Simulation summary

When rock-salt LiF(100) with a hexagonal TaS2(0001) overlayer is calculated with r2SCAN+rVV10 (remark: this method failed a lab check: work of separation), the work of separation is 0.293 J/m².
When rhombohedral ZnPtF6(01-12) with a C49 ZrSi2(001) overlayer is calculated with r2SCAN+rVV10 (remark: this method failed a lab check: work of separation), the work of separation is 2.34 J/m².
When β-ZrMo2O8(20-1) with a β′-NbRu(111) overlayer is calculated with r2SCAN+rVV10 (remark: this method failed a lab check: work of separation), the work of separation is 2.81 J/m².
When W(110) on Mo2N(100) (anti-anatase structure) is calculated with r2SCAN+rVV10, the work of separation is 4.57 J/m², the work of adhesion (at most twice the metal's surface energy) is 4.57 J/m², the contact angle is 80.2 degrees and the spacing is 2.27 Å.
When rhombohedral ZnSnF6(01-12) with a tetragonal Sn(100) overlayer is calculated with r2SCAN+rVV10 (remark: this method failed a lab check: work of separation), the work of separation is 0.300 J/m².
We ran r2SCAN+rVV10 on Fm-3m Pt(111) on P21 Te2O5(001) (remark: this method failed a lab check: work of separation) and found that its work of separation is 1.09 J/m².
We ran r2SCAN+rVV10 on hexagonal WSe2(0001) with a fluorite-type HgF2(111) overlayer and found that its work of separation is 0.410 J/m², its shortest distance across is 2.96 Å and its interface dipole is 1.43 eV.
When P42/mnm TiO2(110) on F-43m CdS(110) is calculated with r2SCAN+rVV10, the work of separation is 0.291 J/m², the shortest distance across is 2.48 Å and the interface dipole is -0.605 eV.
We ran r2SCAN+rVV10 on Fm-3m LaTe(100) on Pm-3m MgPd(100), fit 3 and found that its work of separation is 1.97 J/m², its shortest distance across is 2.85 Å and its contact potential is -1.49 eV.
We ran r2SCAN+rVV10 on cubic C(100) with a cubic LiCl(100) overlayer and found that its work of separation is 0.487 J/m², its shortest distance across is 2.66 Å and its interface dipole is -0.0117 eV.
When tetragonal MgSiAs2(100) with a cubic AlP(110) overlayer is calculated with r2SCAN+rVV10, the work of separation is 1.09 J/m², the shortest distance across is 2.33 Å and the interface dipole is 0.817 eV.
We ran r2SCAN+rVV10 on P6/mmm YSi2(10-10) on I4/mmm Bi2O2Te(112), fit 3 (remark: this method failed a lab check: work of separation) and found that its work of separation is 0.651 J/m².
When tetragonal VNi3(101) with a body-centered tetragonal In(101) overlayer, lattice match 4 is calculated with r2SCAN+rVV10, the work of separation is 3.38 J/m², the shortest distance across is 2.51 Å and the contact potential is -0.746 eV.
We ran r2SCAN+rVV10 on cubic InSb(100) with a tetragonal Ba2Nb5O9(001) overlayer (remark: this method failed a lab check: work of separation) and found that its work of separation is 0.848 J/m².
We ran r2SCAN+rVV10 on P4/mmm FePd(001) on Fm-3m LaS(100) and found that its work of separation is 2.10 J/m², its shortest distance across is 2.68 Å and its contact potential is 2.71 eV.
We ran r2SCAN+rVV10 on cubic RuSi(110) with a cubic TlBr(110) overlayer and found that its work of separation is 0.780 J/m², its shortest distance across is 2.38 Å and its interface dipole is -0.983 eV.
We ran r2SCAN+rVV10 on R-3m RbPrSe2(0001) on P-3m1 CaI2(0001) and found that its work of separation is 0.149 J/m², its shortest distance across is 3.82 Å and its interface dipole is -0.503 eV.
We ran r2SCAN+rVV10 on cubic HoTl(111) with a MoSi2-type TaNi2(110) overlayer and found that its work of separation is 2.76 J/m², its shortest distance across is 2.44 Å and its contact potential is 1.91 eV.
When cubic GaSb(110) with a tetragonal MnO2(110) overlayer is calculated with r2SCAN+rVV10, the work of separation is 1.63 J/m², the shortest distance across is 1.87 Å and the interface dipole is 2.46 eV.
When tetragonal CuGaSe2(101) with a monoclinic Zn3Mo2O9(001) overlayer is calculated with r2SCAN+rVV10, the work of separation is 0.528 J/m², the shortest distance across is 1.90 Å and the interface dipole is -0.732 eV.
When P63/mcm Zr5Si3(0001) on I4/mcm TlInSe2(100) is calculated with r2SCAN+rVV10 (remark: this method failed a lab check: work of separation), the work of separation is 2.03 J/m².
When hexagonal Si3N4(11-20) with a tetragonal CuInSe2(101) overlayer is calculated with r2SCAN+rVV10, the work of separation is 1.72 J/m², the shortest distance across is 2.18 Å and the interface dipole is -2.45 eV.
When cubic CaO(100) with an orthorhombic ScSi(010) overlayer is calculated with r2SCAN+rVV10 (remark: this method failed a lab check: work of separation), the work of separation is 0.657 J/m².
We ran r2SCAN+rVV10 on cubic ZnSe(110) with a tetragonal Na2HgO2(110) overlayer and found that its work of separation is 0.477 J/m², its shortest distance across is 1.98 Å and its interface dipole is -2.10 eV.